Calculated properties

Nb2Se (C2/m)
functional: r2SCAN meta-GGA
density of states within about 0.4 eV of the Fermi level: 0.565 states/eV per atom

Y3AuAl3Si2 (P31m)
functional: HSE06 hybrid DFT
density of states within about 0.4 eV of the Fermi level: 0.355 states/eV per atom

Sc2RuCo (P4/mmm)
functional: HSE06 hybrid DFT
density of states within about 0.4 eV of the Fermi level: 0.358 states/eV per atom

In5Ga3Te8 (I4/mmm), neutral Ga-on-Te antisite (next to 1 Ga and 5 In), 32-atom cell
functional: DFT (PBEsol)
density of states within about 0.4 eV of the Fermi level: 0.384 states/eV per atom

NiCu3 (P4/mmm), Mn substituting for Cu (next to 8 Cu and 4 Ni), 1 in 24
functional: r²SCAN+rVV10
density of states within about 0.4 eV of the Fermi level: 0.637 states/eV per atom
spin polarisation near the Fermi level: -22.22 %
net spin moment of the cell: 5.653 μB
largest spin moment on one atom: 3.760 μB

Ti2Mo6CN3 (C2), neutral V_N center (next to 6 Mo), simulation box of 36 atoms
functional: r2SCAN meta-GGA
density of states within about 0.4 eV of the Fermi level: 0.487 states/eV per atom

Sc2ZrO (Cmmm)
functional: DFT-LDA
density of states within about 0.4 eV of the Fermi level: 0.930 states/eV per atom

RhIn6 (P4/mmm), Zn_In center (site 1 of 3), dopant: Zn, 4.17%
functional: DFT (PBEsol)
density of states within about 0.4 eV of the Fermi level: 0.434 states/eV per atom

La2Pd4AuSb3 (C222), Cd_Sb center (4-fold site), 1 of 9 replaced
functional: r2SCAN meta-GGA
density of states within about 0.4 eV of the Fermi level: 0.472 states/eV per atom

NiAg2Cu3Ir (Cm)
functional: r2SCAN meta-GGA
density of states within about 0.4 eV of the Fermi level: 0.873 states/eV per atom
energy of mixing from NiAg2Cu4 and NiAg2Ir4 in the Cm structure: 55.32 meV/atom

Fe6Al2GaB6 (C2/m)
functional: DFT (PBEsol)
density of states within about 0.4 eV of the Fermi level: 0.498 states/eV per atom
spin polarisation near the Fermi level: -8.61 %
largest spin moment on one atom: 1.240 μB
energy of mixing from Fe2AlB2 and Fe2GaB2 in the Cmmm structure: -1.305 meV/atom

MnIr3Al2 (P4/mmm), neutral V_Al center, simulation box of 24 atoms
functional: DFT (PBEsol)
density of states within about 0.4 eV of the Fermi level: 0.545 states/eV per atom
spin polarisation near the Fermi level: -1.57 %
net spin moment of the cell: 0.454 μB
largest spin moment on one atom: 3.214 μB

Pt7Cu (Fm-3m), Hf_Pt center (next to 12 Pt), 1 of 28 replaced
functional: DFT (PBEsol)
density of states within about 0.4 eV of the Fermi level: 1.049 states/eV per atom

YAuSi (P6_3/mmc)
functional: HISS
density of states within about 0.4 eV of the Fermi level: 0.306 states/eV per atom

MnFe2Si (Fm-3m), Mg substituting for Si, 1 in 8
functional: r2SCAN meta-GGA
remark: doubtful
density of states within about 0.4 eV of the Fermi level: 0.613 states/eV per atom
spin polarisation near the Fermi level: 87.03 %
net spin moment of the cell: 22 μB
largest spin moment on one atom: 2.930 μB

Sc2InSe (P6_3/mmc), Pb_In center, 1 of 8 replaced
functional: HSE06 hybrid DFT
density of states within about 0.4 eV of the Fermi level: 0.434 states/eV per atom

MnAl12 (Im-3), Co_Al center, dopant: Co, 4.17%
functional: HSE06 hybrid DFT
density of states within about 0.4 eV of the Fermi level: 0.348 states/eV per atom

CaLaPdCu (F-43m), Sr_La center, 1 of 8 replaced
functional: DFT (PBEsol)
density of states within about 0.4 eV of the Fermi level: 0.621 states/eV per atom

Sc4CSe3 (I4/mmm)
functional: BLYP
density of states within about 0.4 eV of the Fermi level: 0.447 states/eV per atom

FePd2Au (P4/mmm), Ru_Fe center, 1 of 8 replaced
functional: r2SCAN meta-GGA
density of states within about 0.4 eV of the Fermi level: 0.610 states/eV per atom
spin polarisation near the Fermi level: -43.04 %
net spin moment of the cell: 28.42 μB
largest spin moment on one atom: 3.397 μB

Y8ZnAl2 (P-1), La_Y center (next to 2 Al, 10 Y and 1 Zn), 1 of 24 replaced
functional: DFT (PBEsol)
density of states within about 0.4 eV of the Fermi level: 1.055 states/eV per atom

BaPt2Ga2 (P4/nmm), neutral V_Pt center (5-fold site), simulation box of 30 atoms
functional: HSE06 hybrid DFT
density of states within about 0.4 eV of the Fermi level: 0.428 states/eV per atom

L12 Pt3Sn (Pm-3m), Si substituting for Sn, 25% Si
functional: rev-vdW-DF2
density of states within about 0.4 eV of the Fermi level: 0.311 states/eV per atom

Mg3Zr4 (P6_3/m), neutral V_Mg center, simulation box of 28 atoms
functional: optB88-vdW
density of states within about 0.4 eV of the Fermi level: 0.982 states/eV per atom